Computed values

Ir<sub>3</sub>Fe [Pm-3m]; DFT (r2SCAN); E<sub>form</sub> of the lowest-energy stoichiometric antisite pair: 0.14 eV